* GaN (gallium mononitride), technetium replacing gallium, charge +1, spin 1/2, about Cs symmetry, nucleus: Ga with 4 N at 1.94 to 1.97 Å, 3.28 Å from the atom with the most spin, mean of 2 alike: HSE06 ⁶⁹Ga nuclear quadrupole coupling eQV_zz/h 6.92 MHz, η_EFG 0.45, N↑ − N↓ in the atom's Voronoi cell 0.002 electrons, net p-electron spin within the atom's projector augmented-wave sphere 0.002 electrons, d-projected spin magnetization within the atom's PAW sphere 0.001 electrons